Calculated properties

RuTaBa2O6 (P4/mmm, no. 123) was studied in MACE-MPA-0 (machine-learned potential), where its atomic volume equals 14 Å3/atom.